When V_O near the Al2O3/In0.5Ga0.5As(110) interface (4.2 Å into the amorphous Al2O3 from interface 2, the lower (110) face of In0.5Ga0.5As against Al2O3, at a site bonded to 3 Al) is calculated with r2SCAN (remark: one site in one model; one charge is only metastable; the same calculation in HSE06 missed its lab check), the transition level above valence band of In0.5Ga0.5As (+1/0) is 0.30 eV.